Within r2SCAN meta-GGA, CsHg (P-1) is found to have an avg. Bader charge (Cs) of 0.63 e and an avg. Bader charge (Hg) of -0.63 e.
Within r2SCAN meta-GGA, La₄S₇ (I-42m) is found to have a shear modulus of elasticity of 39.7 GPa, a Young's modulus of 102 GPa, a Poisson's ratio of 0.28, a density ρ of 4.80 g/cc, an incompressibility K of 78.4 GPa and a Ranganathan–Ostoja-Starzewski anisotropy index of 0.08.
Within r2SCAN+rVV10, Y₆IrBr₁₀ (P-1) is found to have a hole effective mass at 4° from the c axis of 0.62 m_e, a hole effective mass at 15° from [1−10] of 3.0 m_e and a m_h at 23° to the (100) plane normal of 5.8 m_e.
Within r2SCAN meta-GGA, the 119Sn Mössbauer spectrum of TiRh2Sn2 (Pmmn) is found to have a site-averaged isomer shift δ_IS (CaSnO₃ or SnO₂ reference) of 1.62 mm/s.
TbIrSi (Pnma) was studied in r2SCAN meta-GGA, where its shear modulus of elasticity equals 73.7 GPa, its Young's modulus equals 190 GPa, its Poisson's ratio equals 0.29, its density ρ equals 11.7 g/cc, its incompressibility K equals 150 GPa and its Ranganathan–Ostoja-Starzewski anisotropy index equals 1.0.
Zr₃MoMn₈ (P1) was studied in r2SCAN meta-GGA, where its formation energy from the elements equals -0.06 eV per atom.
Within r2SCAN+rVV10, K₄InNp₃Se₈ (R-3m) is found to have a plasma frequency ω_p of 0.51 eV, a root mean square (RMS) electron velocity on the Fermi surface of 1.72 ×10⁵ m/s, an interconnect figure of merit ρλ of 476 ×10⁻¹⁶ Ω m², a ħω_p,min of 0.24 eV, a highest plasma frequency ω_p in any direction of 0.60 eV and a ρλ product along the best axis of 345 ×10⁻¹⁶ Ω m².
Within r2SCAN+rVV10, C₁₀H₈Cl₂Cu₂N₂ (P-1) is found to have a calculated band gap of 1.34 eV.
Within HSE06 hybrid DFT, CsFe₂PdBr₈ (P1) is found to have a calculated band gap of 1.43 eV.
RhCuAuIn (Pmmm) was studied in r2SCAN meta-GGA, where its In 5s PDOS per atom integrated over occupied states equals 1.2, its occupied In 5s band center relative to the Fermi level equals -6.47 eV, its In 5p PDOS per atom integrated over occupied states equals 2.2 and its occupied In 5p band center relative to the Fermi level equals -4.24 eV.
Within HSE06 hybrid DFT, NbOBr₂Cl (C2) is found to have a calculated smallest direct gap of 3.11 eV and a calculated band gap including spin-orbit coupling of 3.06 eV.
ZrFe2Al5 (Cmme) was studied in r2SCAN meta-GGA, where its plasma frequency ω_p equals 1.98 eV, its root mean square (RMS) electron velocity on the Fermi surface equals 2.08 ×10⁵ m/s, its interconnect figure of merit ρλ equals 29.3 ×10⁻¹⁶ Ω m², its ħω_p,min equals 1.51 eV, its highest plasma frequency ω_p in any direction equals 2.38 eV and its ρλ product along the best axis equals 23.2 ×10⁻¹⁶ Ω m².
Na₃Pt₁₀Si₅ (R32) was studied in r2SCAN meta-GGA, where its average volume per atom equals 16.9 Å^3/atom.
Within r2SCAN meta-GGA, PbZr₃O₈ (I-42m) is found to have a basal-plane hole effective mass of 3.4 m_e and a hole mass parallel to the c-axis of 6.8 m_e.
GdCuSi (P63/mmc) was studied in r2SCAN meta-GGA, where its imaginary part of the dielectric constant due to interband transitions at 0.5 eV equals 25, its imaginary part of the dielectric constant due to interband transitions at 0.75 eV equals 26, its imaginary part of the dielectric constant due to interband transitions at 1 eV equals 26, its imaginary part of the dielectric constant due to interband transitions at 1.25 eV equals 39, its imaginary part of the dielectric constant due to interband transitions at 1.5 eV equals 27 and its imaginary part of the dielectric constant due to interband transitions at 2 eV equals 9.0.
Within r2SCAN meta-GGA, Ni₂CrS₄ (Imma) is found to have a chromium electric field gradient (V_zz) of 1.04 ×10²¹ V/m², an asymmetry parameter of the electric field gradient at Cr of 0.72, an absolute value of the nuclear quadrupole coupling constant of chromium of 3.77 MHz and a frequency of the uppermost Cr NQR line of 2.04 MHz.
Mg2Rh3Sn (Cmmm) was studied in r2SCAN meta-GGA, where its formation energy from the elements equals -0.62 eV per atom.
InCrSbF₆ (P1) was studied in r2SCAN + spin-orbit coupling, where its magnetocrystalline anisotropy K equals 0.43 MJ/m³, its anisotropy energy E_ani equals 0.38 meV per magnetic atom, its magnetic anisotropy field H_K equals 3.3 T, its magnetic hardness parameter equals 2.26, its theoretical (BH)_max equals 21 kJ/m³ and its spin magnetization μ₀M equals 0.32 T.
Within r2SCAN shifted to the HSE06 gap, Li₃BiZn₂O₆ (C2/m) is found to have a refractive index (589 nm, nearly ⊥ ab plane) of 1.99, a refractive index along the b axis at 589 nm of 2.05 and a refractive index for 589 nm light polarised at an angle of 6° to the a-axis of 2.06.
C₁₁H₁₀O₂ (P2₁) was studied in r2SCAN+rVV10, where its electron density-of-states effective mass equals 4.5 m_e, its effective density of states in the conduction band at 300 K equals 2.4e+20 cm⁻³, its energy distance from the lowest conduction band to the next equals 0.15 eV, its effective hole mass equals 6.4 m_e, its valence band DOS mass equals 8.1 m_e and its 300 K effective density of valence-band states N_V equals 5.8e+20 cm⁻³.
BaAg₃As₂ (C2/m) was studied in r2SCAN meta-GGA, where its ε_1 at 633 nm equals 11 and its Im(ε) at 633 nm equals 12.
Within r2SCAN+U, cobaltic oxide (Co₂O₃) (R-3) is found to have an oxygen electric field gradient (V_zz) of 4.32 ×10²¹ V/m², an asymmetry parameter of the electric field gradient at O of 0.46, an absolute value of the nuclear quadrupole coupling constant of oxygen of 2.67 MHz and a frequency of the uppermost O NQR line of 0.773 MHz.
Within r2SCAN meta-GGA, La4Pd7Au (P-1) is found to have a formation energy from the elements of -0.79 eV per atom.
Within r2SCAN meta-GGA, La₂Ni₃Rh (R-3m) is found to have a shear modulus of elasticity of 29.6 GPa, a Young's modulus of 82.1 GPa, a Poisson's ratio of 0.38, a density ρ of 9.16 g/cc, an incompressibility K of 119 GPa and a Ranganathan–Ostoja-Starzewski anisotropy index of 0.29.